DFT (r2SCAN) run on B1 zirconium monocarbide, (001) in-plane biaxial strain of -1.5% finished: DOS within ~0.2 eV of E_F = 0.132 states/eV per atom, direction-averaged Drude plasma frequency = 3.232 eV, ħω_p,ab = 3.228 eV, intraband plasma frequency ω_p (E ∥ c) = 3.240 eV, directionally averaged resistivity–mean free path product = 32.20 10⁻¹⁶ Ω m², basal-plane ρλ = 32.71 10⁻¹⁶ Ω m²